When the reaction PhSH → SPh* + H* (by S-H scission; PhSH = benzenethiol) on amorphous HfO2 with 6.7 OH per nm² (1.19 nm² cell, gas at 10 Pa) is calculated with transition-state theory on ωB97M-V//r2SCAN+rVV10 (remark: r2SCAN+rVV10 missed its lab check on sticking probabilities; one patch of a glass that a learned potential made; the product can fall back, so it assumes a further step that takes 1 s; with estimated vibrations), the common logarithm of the net per-site reaction rate in s⁻¹ at 150 °C, competition from other reactions ignored is -2.6, the common logarithm of the net per-site reaction rate in s⁻¹ at 250 °C, competition from other reactions ignored is -4.7, the common logarithm of the net per-site reaction rate in s⁻¹ at 350 °C, competition from other reactions ignored is -6.2 and the common logarithm of the net per-site reaction rate in s⁻¹ at 450 °C, competition from other reactions ignored is -7.3. We ran transition-state theory on rev-vdW-DF2//r2SCAN+rVV10 on the reaction Mo(cht)(CO)3 → Mo(cht)(CO)2* + CO* (Mo(cht)(CO)3 = tricarbonyl(cycloheptatriene)molybdenum) at a full inhibitor layer of pyridine (bound by pyridine → C5H4N* + ½ H2; 4.6 per nm²), less one molecule per cell, on bare Mo(110) (1.54 nm² cell, gas at 10 Pa) (remark: not checked against measurements; a spectator ligand has slipped on or left its metal; from a constrained structure, not a true saddle; the inhibitors move aside, over an unknown barrier; the top may be a constrained point on the way into the layer; with estimated vibrations) and found that its common logarithm of the net per-site reaction rate in s⁻¹ at 150 °C, competition from other reactions ignored is -13.9, its common logarithm of the net per-site reaction rate in s⁻¹ at 250 °C, competition from other reactions ignored is -11.9 and its common logarithm of the net per-site reaction rate in s⁻¹ at 350 °C, competition from other reactions ignored is -10.5. We ran transition-state theory on HSE06-D3(BJ)//r2SCAN+rVV10 on the reaction O-H* + HfCp(NMe2)3 → O-Hf(NMe2)3* + CpH (HfCp(NMe2)3 = (cyclopentadienyl)tris(dimethylamido)hafnium) on methylated amorphous SiO2 with 2.8 Si-CH3/nm² and 1.4 OH/nm² (model of SiOCH) (1.45 nm² cell, gas at 10 Pa) (remark: r2SCAN+rVV10 missed its lab check on sticking probabilities; one patch of a glass that a learned potential made; the slab may have a lower form; with estimated vibrations) and found that its common logarithm of the net per-site reaction rate in s⁻¹ at 150 °C, competition from other reactions ignored is -4.7, its common logarithm of the net per-site reaction rate in s⁻¹ at 250 °C, competition from other reactions ignored is -4.4, its common logarithm of the net per-site reaction rate in s⁻¹ at 350 °C, competition from other reactions ignored is -4.2 and its common logarithm of the net per-site reaction rate in s⁻¹ at 450 °C, competition from other reactions ignored is -4.0. When the reaction phenol → OPh* + H* (by O-H scission) on Cu (111), bare (0.88 nm² cell, gas at 10 Pa) is calculated with transition-state theory on rev-vdW-DF2//r2SCAN+rVV10 (remark: this method missed its lab check on sticking probabilities; assumes that the H is carried off), the common logarithm of the net per-site reaction rate in s⁻¹ at 150 °C, competition from other reactions ignored is -1.1, the common logarithm of the net per-site reaction rate in s⁻¹ at 250 °C, competition from other reactions ignored is -0.9, the common logarithm of the net per-site reaction rate in s⁻¹ at 350 °C, competition from other reactions ignored is -0.8 and the common logarithm of the net per-site reaction rate in s⁻¹ at 450 °C, competition from other reactions ignored is -0.7. We ran transition-state theory on HSE06-D3(BJ)//r2SCAN+rVV10 on the reaction O-H* + MoCl5 → O-MoCl4* + HCl at a full inhibitor layer of acetylacetone (enol) (bound by Hacac + OH* → C5H7O2* + H2O; 3.6 per nm²), less one molecule per cell, on amorphous Al2O3 surface bearing 7.2 OH groups per nm² (1.11 nm² cell, gas at 10 Pa) (remark: not checked against measurements; a product has no bond to the surface, and might desorb; a surface atom is drawn up, over an unknown barrier; from a constrained structure, not a true saddle; one patch of a glass that a learned potential made; the slab has a lower form; the top may be a constrained point on the way into the layer; with estimated vibrations) and found that its common logarithm of the net per-site reaction rate in s⁻¹ at 250 °C, competition from other reactions ignored is 0.0, its common logarithm of the net per-site reaction rate in s⁻¹ at 400 °C, competition from other reactions ignored is -0.6 and its common logarithm of the net per-site reaction rate in s⁻¹ at 550 °C, competition from other reactions ignored is -0.9. We ran transition-state theory on optB88-vdW//r2SCAN+rVV10 on the reaction Hf(OtBu)4 → Hf(OtBu)3* + OtBu* (Hf(OtBu)4 = tetrakis(tert-butoxo)hafnium) on amorphous MoO3 with 4.1 OH per nm² (a model of molybdenum's native oxide) (1.46 nm² cell, gas at 10 Pa) (remark: r2SCAN+rVV10 missed its lab check on sticking probabilities; crowded by its periodic images; from a constrained structure, not a true saddle; one patch of a glass that a learned potential made; the product can fall back, so it assumes a further step that takes 1 s; with estimated vibrations) and found that its common logarithm of the net per-site reaction rate in s⁻¹ at 150 °C, competition from other reactions ignored is 4.1, its common logarithm of the net per-site reaction rate in s⁻¹ at 250 °C, competition from other reactions ignored is 2.8, its common logarithm of the net per-site reaction rate in s⁻¹ at 350 °C, competition from other reactions ignored is -0.5 and its common logarithm of the net per-site reaction rate in s⁻¹ at 450 °C, competition from other reactions ignored is -2.8. We ran transition-state theory on rev-vdW-DF2//r2SCAN+rVV10 on the reaction Ru(EtCp)2 → C14H17Ru* + H* (by C-H scission; Ru(EtCp)2 = bis(ethylcyclopentadienyl)ruthenium) at a full inhibitor layer of pivalic acid (bound by tBuCOOH → C5H9O2* + ½ H2; 3.8 per nm²) on Ru (0001), bare (1.57 nm² cell, gas at 10 Pa) (remark: not checked against measurements; an unconfirmed saddle; assumes that the H is carried off; the inhibitors move aside, over an unknown barrier; with estimated vibrations) and found that its common logarithm of the net per-site reaction rate in s⁻¹ at 150 °C, competition from other reactions ignored is -7.3, its common logarithm of the net per-site reaction rate in s⁻¹ at 250 °C, competition from other reactions ignored is -6.3 and its common logarithm of the net per-site reaction rate in s⁻¹ at 350 °C, competition from other reactions ignored is -5.5. We ran transition-state theory on rev-vdW-DF2//r2SCAN+rVV10 on the reaction C2H3O2* + H2O → AcOH + OH* at a full inhibitor layer of acetic acid (bound by AcOH + OH* → C2H3O2* + H2O; 3.4 per nm²) on amorphous WO3 with 4.1 OH per nm² (a model of tungsten's native oxide) (1.46 nm² cell, gas at 10 Pa) (remark: r2SCAN+rVV10 missed its lab check on layers' densities and losses; a higher saddle may lie on the way; one patch of a glass that a learned potential made; other bonds change too; the loss may only thin the layer) and found that its common logarithm of the net per-site reaction rate in s⁻¹ at 150 °C, competition from other reactions ignored is -11.4, its common logarithm of the net per-site reaction rate in s⁻¹ at 250 °C, competition from other reactions ignored is -9.1, its common logarithm of the net per-site reaction rate in s⁻¹ at 350 °C, competition from other reactions ignored is -7.6 and its common logarithm of the net per-site reaction rate in s⁻¹ at 450 °C, competition from other reactions ignored is -6.4.